First-principles data

## Pt10PbGeP2 (I4/mmm)
GGA-PBEsol results
volume: 15.6 Å^3/atom

## Mg2Cd3Se3Te2 (R3m)
r²SCAN results
volume: 30.4 Å^3/atom

## Ca8BiAs3O2 (Amm2)
r²SCAN results
volume: 23.8 Å^3/atom

## PdNi2Zn3 (P4/mmm)
SevenNet-l3i5 (machine-learned potential) results
volume: 12.9 Å^3/atom